DFT results

[r²SCAN] ω-zirconium in No. 191, (11-20) surface plane: work function = 4.2 eV [observed: Zr (P63/mmc): work function = 4.05 eV (thermionic)]